Computed values

Compound; Case; Functional; Remark; Result
gas-phase protonolysis TS for Al(C₂H₅)(NH₂)₂ + NH₃ → Al(NH₂)₃ + C₂H₆; singlet pathway; ωB97X-D3(BJ); -; "imaginary frequency magnitude 1495 1/cm; bond length d_Al–H of the additional bond between the two reacting species 1.79 Å; Mayer bond order of the extra aluminum–hydrogen bond connecting the two reactant fragments 0.17; total Hirshfeld charge of the reactant 1 fragment -0.05 e"
single interstitial In atom in a-Ta₅₀C₂₅N₂₅; relaxed from the largest voids, site-averaged; PBEsol on r2SCAN geometries; "the same calculation in r2SCAN missed its lab check; a learned potential made the glass; some hops don't start from their lowest state; single hops understate the barrier to diffusion"; "E_m of the easiest single hop 2.41 eV; transition-state solution energy for the easiest hop, relative to bulk indium 4.40 eV"